DFT results

[DD-r2SCAN] 4H-SiC [P63mc], N on C's site next to a vacancy of C, on the hexagonal site of C and the quasi-cubic site of C, net spin 1 μB at charge 0 and 0 μB at charge -1 (remark: such values missed their lab check): vertical emission energy if radiative (electron capture at charge 0) = 0.69 eV, vertical photoionization energy (electron release from charge -1) = 1.74 eV, vertical emission energy if radiative (hole capture at charge -1) = 1.76 eV, vertical photoionization energy (hole release from charge 0) = 2.81 eV
[hybrid DFT (HSE06)] monoclinic HfO2 [P21/c, no. 14], pair made of a substitutional Lu impurity at the Hf site and a substitutional Lu impurity at the Hf site (LuHf–LuHf), total spin moment of 1 μB in the +1 charge state and 0 μB in the 0 charge state (remark: such energies were too low in their lab check): vertical emission energy if radiative (electron capture at charge +1) = 3.96 eV